Co at the (20-21)[1-210] symmetric tilt grain boundary in hcp Ru, one solute atom per 0.72 nm² / RPBE (remark: only its sign in r2SCAN was checked against measurements) / Rice-Wang strengthening energy per solute atom (positive = strengthening, negative = embrittling), solute in its most stable site on either fracture surface: -0.17 eV
gas-phase reaction SiCl₃(NCO)⁻ → SiCl₂(NCO) + Cl⁻ / ωB97M-V//ωB97X-D3(BJ) (remark: not checked against measurements) / 0 K dissociation energy: 1.90 eV
H2O2 adsorbed on hydroxylated bixbyite Y2O3(111), with 3.1 bridging OH per nm², coverage 0.52 per nm², intact / r2SCAN+rVV10 (remark: at best metastable, as a reacted form is lower in r2SCAN+rVV10; a bond of the surface opens) / adsorption-induced deformation energy of the surface: 0.25 eV / adsorbate strain energy (distortion/interaction analysis): 0.16 eV / interaction energy of the deformed adsorbate and surface: -1.91 eV / ΔEc,nl on adsorption (nonlocal dispersion term): -0.16 eV / change in zero-point vibrational energy on adsorption: 0.05 eV / harmonic wavenumber of the highest-frequency adsorbate mode: 2819 cm-1
third transition state in the aqueous cleavage of the Si-As bond of SiH2(OH)-AsH2 (a cluster model of arsenic-doped silicon) by OH⁻, 3 further explicit waters, etchant at 1 mol/L, associative path; at this point: H transfer / B3LYP-D4/C-PCM / interatomic distance r(Si-As) for the bond to the departing group: 4.045 Å / magnitude of the imaginary wavenumber: 1238 cm-1